Computed values

1. a single In adatom on bare TiN(111), ending in Ti, unreacted with the surface: DFT (PBEsol) (remark: the same calculation in r2SCAN+rVV10 missed its lab check; the slab's magnetism may be an artefact) atomic binding energy to the surface, referenced to the atom in vacuum (positive if bound) 3.28 eV
2. Mg monomer on Cu(111), unreacted with the surface: r2SCAN+rVV10 (remark: this method missed its lab check) atomic binding energy to the surface, referenced to the atom in vacuum (positive if bound) 2.06 eV
3. Pt monomer on Mo(110), unreacted with the surface: RPBE (remark: the same calculation in r2SCAN+rVV10 missed its lab check) atomic binding energy to the surface, referenced to the atom in vacuum (positive if bound) 5.69 eV
4. single Ti adatom on 4H-SiC(0001), with one H on each top Si atom, including any reaction with the surface: HSE06+D3(BJ)//r2SCAN+rVV10 (remark: the same calculation in r2SCAN+rVV10 missed its lab check; it reacts with the surface, and a lower structure may well be missing) atomic binding energy to the surface, referenced to the atom in vacuum (positive if bound) 1.45 eV
5. Mo_1 on clean RuO<sub>2</sub>(110), unreacted with the surface: DFT (PBEsol) (remark: the same calculation in r2SCAN+rVV10 missed its lab check; includes a change of the slab's own moment; rests on an intact structure that is metastable against reacting with the surface; the slab's magnetism may be an artefact) atomic binding energy to the surface, referenced to the atom in vacuum (positive if bound) 5.42 eV
6. individual tungsten adatom on the surface of monolayer 1T-PtSe<sub>2</sub>, including any reaction with the surface: HSE06+D3(BJ)//r2SCAN+rVV10 (remark: the same calculation in r2SCAN+rVV10 missed its lab check; includes a reaction with the surface) atomic binding energy to the surface, referenced to the atom in vacuum (positive if bound) 6.42 eV
7. individual Ru adatom on monolayer graphene, unreacted with the surface: rev-vdW-DF2 (remark: the same calculation in r2SCAN+rVV10 missed its lab check) atomic binding energy to the surface, referenced to the atom in vacuum (positive if bound) 1.83 eV
8. single Re adatom on monolayer WSe<sub>2</sub>, unreacted with the surface: r2SCAN+rVV10 (remark: this method missed its lab check; rests on an intact structure that is metastable against reacting with the surface) atomic binding energy to the surface, referenced to the atom in vacuum (positive if bound) 0.80 eV
9. Co monomer on Rh(111), unreacted with the surface: DFT (PBEsol) (remark: the same calculation in r2SCAN+rVV10 missed its lab check) atomic binding energy to the surface, referenced to the atom in vacuum (positive if bound) 4.40 eV
10. a single Sb adatom on Ru(0001), unreacted with the surface: DFT (PBEsol) (remark: the same calculation in r2SCAN+rVV10 missed its lab check) atomic binding energy to the surface, referenced to the atom in vacuum (positive if bound) 4.91 eV
11. isolated Co adatom on H-passivated Si(110) with one H per top-layer Si atom, including any reaction with the surface: rev-vdW-DF2 (remark: the same calculation in r2SCAN+rVV10 missed its lab check; it reacts with the surface, and a lower structure may well be missing) atomic binding energy to the surface, referenced to the atom in vacuum (positive if bound) 3.20 eV
12. W/β-Si<sub>3</sub>N<sub>4</sub>(0001) (single adatom, clean surface), unreacted with the surface: DFT (PBEsol) (remark: the same calculation in r2SCAN+rVV10 missed its lab check; the surface is metastable, as it has a lower form) atomic binding energy to the surface, referenced to the atom in vacuum (positive if bound) 7.42 eV